DFT results

We ran r2SCAN meta-GGA on an excess fluorine atom in a-Cu₅₀Ta₅₀ (ensemble average over cells) (remark: not checked against measurements; a learned potential made the glass) and found that its ZPE correction to E_s at the most stable site from F₂ gas is 0.03 eV, its ZPE correction to E_perm from F₂ gas is 0.01 eV and its zero-point vibrational correction to E_a for diffusion is -0.02 eV.